With HISS, we obtain for Al2Ga2P3As [#42] a frequency of the highest optical mode at Γ in the computed cell of 450.7 cm-1.
With PET-OMat-S (machine-learned potential), we obtain for NiAl2 [#225] a frequency of the highest optical mode at Γ in the computed cell of 323.5 cm-1.
Calculations on rock-salt indium(III) arsenide with PET-OMAD-S (machine-learned potential) yield a frequency of the highest optical mode at Γ in the computed cell of 171.2 cm-1.
With MACE-MPA-0+D3(BJ) (machine-learned potential), we obtain for Sn2S3Te [#164] a frequency of the highest optical mode at Γ in the computed cell of 295.9 cm-1.
With PBEsol, we obtain for InAl3P3As [#38] a frequency of the highest optical mode at Γ in the computed cell of 425.5 cm-1.
With SevenNet-0+D3(BJ) (machine-learned potential), we obtain for Cs2ThCl4IBr [#8] a frequency of the highest optical mode at Γ in the computed cell of 283.1 cm-1 and a mixing energy relative to Cs2ThCl4Br2 and Cs2ThCl4I2 in the C2/m structure of 2.468 meV/atom.
With PBEsol, we obtain for Ga3AlP4 [I-42m] a frequency of the highest optical mode at Γ in the computed cell of 438.5 cm-1.
Calculations on Ca2VO3 [#71] (+1.6% uniaxial deformation along [010], cell otherwise fixed) with HSE06 yield a frequency of the highest optical mode at Γ in the computed cell of 504.9 cm-1, a highest spin moment of any atom of 2.416 Bohr magnetons, an E_strain of 2.524 meV/atom and a uniaxial stress σ (positive in tension) of 3.967 GPa.
Calculations on RbFeSe2 [#15] (biaxially strained by +0.8% in the (010) plane) with MACE-MPA-0 (machine-learned potential) yield a frequency of the highest optical mode at Γ in the computed cell of 254.8 cm-1, an E_strain of 0.323 meV/atom and a mean in-plane stress (negative in compression) of 0.220 GPa.
Calculations on Ti3SnO8 [#71] with HSE06 yield a frequency of the highest optical mode at Γ in the computed cell of 812.1 cm-1.
With r2SCAN, we obtain for Ca2MgAl2Se6 [#1] a frequency of the highest optical mode at Γ in the computed cell of 397.5 cm-1.
With PBEsol, we obtain for lithium aluminum telluride [#122] a frequency of the highest optical mode at Γ in the computed cell of 336.4 cm-1.
Calculations on NaMnSb [#129] (-1.5% uniaxial deformation along [100]) with B3LYP yield a frequency of the highest optical mode at Γ in the computed cell of 199.6 cm-1, a highest spin moment of any atom of 4.508 Bohr magnetons, an E_strain of 1.047 meV/atom and a uniaxial stress σ (positive in tension) of -0.815 GPa. When unstrained NaMnSb (PbFCl type, P4/nmm) is measured, the ordered moment is 4.08 μB (for Mn, extrapolated to 0 K).
With PBEsol, we obtain for OsSe2 [Pa-3] a frequency of the highest optical mode at Γ in the computed cell of 275.6 cm-1, a ν (Hill average) of 0.238, a polycrystalline longitudinal sound velocity of 5.519 km s⁻¹, a speed of sound (shear waves, polycrystal) of 3.235 km s⁻¹ and a θD from elastic constants of 411.3 K.
Calculations on B3 beryllium telluride with r2SCAN yield a frequency of the highest optical mode at Γ in the computed cell of 537.2 cm-1.
Calculations on TaMnIrRh [Pmmm] with PET-OMat-S (machine-learned potential) yield a frequency of the highest optical mode at Γ in the computed cell of 250.7 cm-1 and a mixing energy relative to TaMnIr2 and TaMnRh2 in the P4/mmm structure of -6.172 meV/atom.
Calculations on K3AuS2 [#167] with LDA yield a frequency of the highest optical mode at Γ in the computed cell of 354.8 cm-1.
With r2SCAN, we obtain for La2Ti2GeO9 [#12] a frequency of the highest optical mode at Γ in the computed cell of 888.4 cm-1.
With PBEsol, we obtain for WNbRuNi [#2] a frequency of the highest optical mode at Γ in the computed cell of 257.3 cm-1.
With r2SCAN+D3(BJ), we obtain for Tl4O4Cl2IBr [#42] a frequency of the highest optical mode at Γ in the computed cell of 554.4 cm-1 and a mixing energy relative to Tl2O2ClBr and Tl2O2ClI in the Pmm2 structure of -3.532 meV/atom.
Calculations on HfSnS2Se2 [#164] with rVV10 (remark: doubtful: it relaxed to a cell whose proportions differ from the given one's by over 8%) yield a frequency of the highest optical mode at Γ in the computed cell of 319.1 cm-1.
Calculations on zinc thiogallate [#12] (cell parameters taken from NiGa2S4) with rVV10 yield a frequency of the highest optical mode at Γ in the computed cell of 445.2 cm-1.
With AM05, we obtain for RbAuC2 [P42/mmc] a frequency of the highest optical mode at Γ in the computed cell of 1997 cm-1.
Calculations on NbVBr6 [#139] with HSE06 yield a frequency of the highest optical mode at Γ in the computed cell of 241.0 cm-1 and a highest spin moment of any atom of 2.685 Bohr magnetons.